Within rev-vdW-DF2, O loss from IrO(MeC(NMe)2)* on Ir(111) giving Ir(MeC(NMe)2)* + O* (Me-amd: N,N'-dimethylacetamidinate) (remark: the barrier may be far too high, as the path may not begin at the reactant's lowest pose) is found to have a stretched Ir-O bond length in the TS geometry (bond breaking) of 2.51 angstrom, a magnitude of the imaginary vibrational wavenumber at the saddle point, slab kept rigid of 177 cm-1, a q<sub>Bader</sub>(ads) at the TS of -0.36 e and a ZPE correction to E<sub>a</sub>,fwd of -0.07 eV.